DFT results

Al3BNP3 (Cm), (010) plane strained biaxially by +1%; HSE06 hybrid DFT; calculated band gap: 0.83 eV
BaSrZrS4 (P21/m), using the BaSrTiS4 cell parameters; HSE06 hybrid DFT; calculated band gap: 3.23 eV
FeNi5Pt (Imm2); BLYP; calculated band gap: 0.00 eV
Pt2Au (Fd-3m), using the Pt2Cu cell parameters; HSE06 hybrid DFT; calculated band gap: 0.00 eV
CaAu2SiS4 (I222), using the SrAu2SiS4 cell parameters; HSE06 hybrid DFT; calculated band gap: 2.16 eV
KBrCl6 (C2/m), shear strain of +1.5% between the [100] and [010] directions; HSE06 hybrid DFT (remark: doubtful: the step to a band edge, which was taken from another method's bands, may not hold here); calculated band gap: 3.13 eV
Sc2InO (R-3m); HSE06 hybrid DFT; calculated band gap: 0.00 eV
Er2SbSe (R-3m), using the Sc2SbSe cell parameters; HSE06 hybrid DFT; calculated band gap: 0.00 eV
W2Mn3Au (P63/mmc); AM05; calculated band gap: 0.00 eV
HgBe7S6Se2 (P3m1); PBEsol+U; calculated band gap: 1.14 eV
NiC2N2SeS (Cm), 120-degree spiral spin configuration; rev-vdW-DF2; calculated band gap: 0.36 eV
Mn6S4SeTe (Cm), on the lattice of Cd6S4SeTe; DFT-LDA (remark: doubtful: the gap is so narrow that the bands may be crossed or inverted); calculated band gap: 0.02 eV